DFT results

Formula	Symmetry	System	Method	Computed widest band gap in the vicinity of the Fermi level [eV]	Computed energy of the lowest unoccupied state relative to the highest occupied state [eV]
Zn₃HgSe₄	Pmn2₁, no. 31	Cd substitutional on Zn (site 2 of 2), 8.33% Cd doping	HSE06 hybrid DFT	1.557	1.557
AuAsS₄	P-1, no. 2	Bi substitutional on S (site 1 of 4), 1 of 24 replaced	rev-vdW-DF2	0.716	0.000
ZnCd₅S₅Te	P3m1, no. 156	neutral S monovacancy (site 2 of 5), 36-atom simulation cell	B3PW91	1.215	1.215
TiSiO4	F-43m	neutral Si-on-Ti antisite, 24-atom cell	PBE0	6.164	6.164